With PET-OMat-S (machine-learned potential), we obtain for NiPt5Fe2 intermetallic in #139 a volume per atom of 14.3 Å³ per atom.